Formula	Symmetry	System	Functional	Remark	Result
AlH(CH3)2* → AlH(CH3)* + CH3* on the (110) face of IrAl, Al/Ir-terminated, with 7.8 Cl nm⁻² preadsorbed	-	simulation cell of 1.02 nm² in the surface plane	r2SCAN+rVV10//rev-vdW-DF2	the same calculation in rev-vdW-DF2 missed its lab check on clean surfaces' barriers; the saddle has no imaginary mode on a rigid slab; the surface itself rearranges; the layer rearranges into a higher form than its reference, and a lower one may exist; the barrier may be too low, as DFT didn't follow the whole path; any barrier to entering the layer is left out	apparent activation energy relative to the gas-phase reactant -1.51 eV
gas-phase dissociation Y(NEtMe)2(OH) → Y(NEtMe)(OH) + NEtMe	-	-	r2SCAN-D4//ωB97X-D3(BJ)	not checked against measurements	bond dissociation energy at 0 K 3.23 eV
gaseous BH2(NMe2)	-	name: (dimethylamino)borane	binary-encounter-Bethe (BEB) theory on G0W0 levels//ωB97X-D3(BJ)	not checked against measurements	rate coefficient for ionization by electron impact (Maxwell–Boltzmann distribution, k_BT_e = 2 eV) 1.9e-16 m³/s; rate coefficient for ionization by electron impact (Maxwell–Boltzmann distribution, k_BT_e = 3 eV) 1.8e-15 m³/s; rate coefficient for ionization by electron impact (Maxwell–Boltzmann distribution, k_BT_e = 5 eV) 1.3e-14 m³/s; rate coefficient for ionization by electron impact (Maxwell–Boltzmann distribution, k_BT_e = 10 eV) 7.1e-14 m³/s
reaction of SiF3-SiH3 with H2O2/HCl in water (Si-Si bond oxidation, silicon cluster model)	-	3 extra explicit H2O, preassociated etchant at 1 mol/L, multistep oxidation	LC-ωPBE-D3(BJ)/SMD//B3LYP-D4	this method missed its lab check	free energy of activation ΔG_act (25 °C, max. rise from reactants or any prior minimum) 76.2 kJ mol⁻¹; log10 of the per-bond transition state theory rate in s⁻¹ at 25 °C with 1 M preformed etchant complex -0.6
amorphous Al2O3 layer between (001)-oriented TaN electrodes with an additional 4.8 oxygen atoms per square nanometre	-	Al atom (bonded to 4 O at 1.74 to 1.84 Å; 2.0 Å from the defect's centre; 4.0 Å into the amorphous Al2O3 from the electrode's outer plane) at an O vacancy (2.0 Å into the amorphous Al2O3 from the electrode's outer plane) in a stack	r2SCAN ΔSCF	atoms' shifts narrowly missed their lab check; one small model of the interface; the stack has a lower, rebuilt form; includes a wider rearrangement of the stack; the shift's zero is unsure by a few tenths of an eV; the frozen core made Al's shifts 12% off in test molecules	shift in the aluminum 2p core-electron binding energy from its mean between 3 and 5.5 Å from the metal in defect-free amorphous Al2O3 0.07 eV
C	Fd-3m	S on C's site at the Lomer edge dislocation, Burgers vector 1/2⟨110⟩, line along ⟨110⟩, glide plane (001), core structure: 5/7 ring, one defect per 10.1 Å of line	r2SCAN meta-GGA	the crystal between the cell's cores is strongly sheared	shortest interatomic distance to S at the core in charge state 0 1.82 angstrom; Loewdin partial charge of the sulfur atom at the dislocation core, for overall defect charge 0 0.84 e; distance from the dislocation core center to the most stable site, q = 0 1.2 angstrom; excess Voronoi cell volume in the defect-free core at its preferred segregation site (charge state 0) 29.4 %
monoclinic zirconium(IV) oxide	#14	defect pair of Nb on the Zr site and Mg on the Zr site, charge -1, atom: Mg with 7 O at 2.08 to 2.48 Å, part of the defect	r2SCAN ΔSCF	such values missed their lab check, which had only other elements; the frozen core may make Mg's shifts 10 to 20% too large	Mg 2p core-level shift with respect to Mg_Zr in the -2 charge state 0.30 eV; Mg 2p initial-state CLS vs. Mg_Zr (q = -2) 0.29 eV; final-state component of the Mg 2p CLS (vs. Mg_Zr with q = -2) 0.01 eV
zircon-type hafnium(IV) silicate	-	defect pair of an O vacancy and Ti on the Hf site, Q = +1, S = 1/2, point group ~Cs	PBEsol on HSE06 geometries	-	integrated spin density summed over all Hf sites 0.04 electrons; integrated spin density summed over all O sites 0.10 electrons; integrated spin density summed over all Si sites 0.01 electrons; integrated spin density summed over all Ti sites 0.86 electrons
amorphous In-Zn oxide (In:Zn = 2:1)	-	O atom (bonded to 2 In and 1 Zn; 3.04 Å from the defect) at an O vacancy (charge +2; the missing O was bonded to 3 In; nearest metals In at 2.3 Å, In at 2.3 Å, In at 2.4 Å, Zn at 3.1 Å and In at 3.6 Å)	r2SCAN meta-GGA	not checked against measurements; a learned potential made the glass; without the cell's charged background, about 0.2 eV higher per unit of positive charge; with the core hole its sign may differ	O 1s XPS binding energy shift (initial-state approximation) referenced to the mean of all O sites in the defect-free film 0.09 eV; initial-state O 1s core-level binding energy shift relative to the same atom in the defect-free structure 0.69 eV
conversion of the ring species cyclo[CCH2CH2CHCHCHCH2CH]* to cyclo[CCH2CH2CCHCH2CHCH]* with release of H* onto Ir(100)	-	-	harmonic transition-state theory on rev-vdW-DF2	this method missed its lab check on barriers	log10(k1/s⁻¹), forward step, T = 200 °C 10.7; log10(k1/s⁻¹), forward step, T = 300 °C 11.0; log10(k1/s⁻¹), forward step, T = 400 °C 11.3; log10 of the reverse rate constant in s⁻¹ at 300 °C, per site at unit coverages 6.4
bare (0001) face of beta-Si3N4	-	N atom (bonded to N and O) of intact adsorbed N2O, at a coverage of 0.67/nm²	r2SCAN ΔSCF on r2SCAN+rVV10 geometries	its lab check passed, but had no case like this; the surface is metastable, as it has a lower form; less sure, as electrons probably drifted into a level that the hole pulls down	BE(N 1s) relative to E_vac of the surface prior to adsorption (single-line experimental calibration) 406.57 eV; N 1s chemical shift referenced to the substrate's own N 1s line 3.93 eV; final-state relaxation term in BE(N 1s) − BE(substrate N 1s) -0.26 eV
a-In-Ga-O (cation ratio In:Ga = 1:5)	-	In atom (bonded to 6 O; 2.69 Å from the defect) at interstitial H (charge -1; as a hydroxyl; nearest metals Ga at 2.4 Å, Ga at 2.7 Å, In at 2.7 Å, Ga at 2.8 Å and In at 3.2 Å)	LAK on r2SCAN geometries	such values missed their lab check, which had only other elements; a learned potential made the glass; it may ionize in a larger cell; metals trap two of the electrons, and in HSE06 such forms are almost never as stable as charge +1	¹¹⁵In C_Q 198 MHz
the gas-phase ligand exchange InF3 + SiCl(CH3)3 → InClF2 + SiF(CH3)3	-	-	ωB97X-D3(BJ)	-	change in entropy from reactants to products at 298 K and 1 bar 8.4 J/(mol K); zero-point energy difference (products minus reactants) 0.6 kJ mol⁻¹
clean (110) surface of AlSb	-	reaction Zn(C2H5)2(g) → ZnC2H5* + C2H5* (dissociative adsorption; ZnC2H5 goes to the Sb atom and C2H5 to the Al atom) at two bonded surface atoms (bare Al and bare Sb), 1.61 nm² slab cell	r2SCAN+rVV10	not checked against measurements	adsorption energy of the reactant before it reacts (negative values mean binding) -1.31 eV; reaction energy relative to the separated reactants -1.62 eV
clean Ge(001)-(2×1) surface	-	reaction Si3H8(g) → Si3H7* + H* (dissociative adsorption) at the two atoms of one dimer (bare Ge and bare Ge), 2.56 nm² slab cell	transition-state theory on RPBE//r2SCAN+rVV10	r2SCAN+rVV10 missed its lab check on barriers	log10 of the gas-surface reaction rate in s⁻¹ per free site at a reactant gas pressure of 1 Torr and 300 °C -7.4; log10 of the gas-surface reaction rate in s⁻¹ per free site at a reactant gas pressure of 1 Torr and 400 °C -6.3; log10 of the gas-surface reaction rate in s⁻¹ per free site at a reactant gas pressure of 1 Torr and 500 °C -5.5
gaseous Fe(C6H6)(C4H6)	-	name: (benzene)(butadiene)iron	G0W0@ωB97X-D3(BJ)//ωB97X-D3(BJ)	not checked against measurements	electron binding energy of occupied level 19, numbered downward from the highest with degenerate levels taken together 20.1 eV; electron binding energy of occupied level 20, numbered downward from the highest with degenerate levels taken together 21.9 eV; electron binding energy of occupied level 21, numbered downward from the highest with degenerate levels taken together 24.1 eV; electron binding energy of occupied level 22, numbered downward from the highest with degenerate levels taken together 24.9 eV; electron binding energy of occupied level 23, numbered downward from the highest with degenerate levels taken together 27.1 eV
wurtzite aluminium nitride	#186	defect pair of an interstitial H atom and Zn on the Al site, overall spin moment 1 μB when the defect charge is -1, 0 μB when it is -2	r2SCAN + one-dimensional multiphonon theory with HSE06 coupling	one charge is never the lowest (negative U); the pair isn't bound at some charges; such values missed their lab check badly, and real capture can be far faster	electron capture cross section by direct multiphonon emission at 300 K for the defect in charge state -1 2e-18 cm²
a-In-Ga-O (cation ratio In:Ga = 1:2)	-	Ga atom (bonded to 5 O; to 4 O without the defect; 3.61 Å from the defect) at interstitial H (charge -1; as H on metal; nearest metals In at 1.8 Å, In at 2.0 Å, Ga at 2.7 Å, Ga at 2.9 Å and Ga at 3.0 Å)	LAK on r2SCAN geometries	such values missed their lab check; a learned potential made the glass; usually not the lowest form at this charge	gallium-71 quadrupolar coupling C_Q -9.7 MHz
amorphous In-Ga-Zn oxide (In:Ga:Zn = 1:3:2)	-	O atom (bonded to 2 In and 1 Ga at 1.87 to 2.23 Å), defect-free, quenched sample 8	r2SCAN with semicore states	such values missed their lab check; a learned potential made the glass	oxygen-17 quadrupolar coupling C_Q 5.73 MHz
Si4O5N2/Si(001) stack	-	Si atom (bonded to 1 N at 1.87 Å and 3 Si at 2.42 to 2.45 Å; bonded to the added N; 1.8 Å into the Si from the interface) at a Si dangling bond (backed by three Si, a centre of the Pb family) with N in place of the Si (charge 0; 0.8 Å into the Si from the interface) in a stack	r2SCAN ΔSCF on HSE06 geometries	atoms' shifts narrowly missed their lab check; one small model of the interface; the frozen core made Si's shifts 12% too large in test molecules	Si 2p binding energy shift with respect to the average in the interior of defect-free silicon 1.03 eV
N adsorbed on a freestanding MoSe2 monolayer	-	surface coverage 0.66 /nm²	HSE06-D3//r2SCAN+rVV10	not checked against measurements; at best metastable, as a reacted form is lower in r2SCAN+rVV10	adsorption energy E_ads (negative = exothermic) -1.81 eV; E_ads (vs. ½ N2) 3.09 eV
(NH2 + H)/GaN(10-10) (one Ga-NH2 bond per top Ga, one N-H bond per top N)	-	surface N atom (bonded to 2 H and Ga, and to Mo of the adsorbate; donating an H bond to N; level with the adsorbate-free surface's top heavy atom) beside intact adsorbed MoO2Cl2, at a coverage of 1.01/nm²	r2SCAN+rVV10	-	N-H bond distance 1.02 angstrom; N-Ga bond distance 1.93 angstrom; length of the N-Mo bond to the adsorbed species 2.22 angstrom; H-to-acceptor separation in the H bond donated to nitrogen 2.26 angstrom
Si(110):H (1 H per top Si)	-	etch step (*Si)(*SiH)2Si• + XeF2(g) → (*Si)(*SiH)2SiF + XeF(g) (the dangling bond taking F from XeF2), periodic slab with a lateral area of 1.25 nm²	r2SCAN+rVV10	-	Si-F distance at the transition state (a bond that the reaction forms) 2.67 Å; scissile F–Xe bond length in the transition structure 2.09 angstrom
missing As atom near the interface of a HfO2 film on GaAs(110)	-	3.1 Å into the GaAs from interface 1, the upper (110) face of GaAs against HfO2, site bonded to 4 Ga	HSE06 hybrid DFT	one site in one model; a metastable level; the defect moves or rebonds away from this site; this method missed its lab check	vertical transition level relative to the valence band maximum of GaAs, q = +1 → 0 1.34 eV; relaxation energy after the vertical transition from charge +1 to 0 0.55 eV; vertical transition level relative to the valence band maximum of GaAs, q = 0 → +1 0.09 eV; relaxation energy after the vertical transition from charge 0 to +1 0.70 eV; ΔQ = (Σ mi ΔR_i²)^½ between charge states +1 and 0 6.0 amu^½ Å